DFT results

When the band of the O-H stretch of hydrogen-bonded OH bonded to Hf and Si (one mode per cell) at the reacting site before the step O-HfI3* + NH3 → O-HfI2(NH2)* + HI (earlier: HfI4 binds at O-H and loses I as HI) on α-cristobalite SiO$_2$(101) surface with 4.9 single silanol groups per nm² (1.6 nm² cell) is calculated with rev-vdW-DF2 (remark: not checked against measurements), the infrared intensity (per cell, field normal to the surface) is 2.7 km/mol.